DFT results

Within r2SCAN, tetragonal AlAuC2Mn6 [P4/mmm] is found to have a magnetization M of 1.74 Bohr magnetons per atom.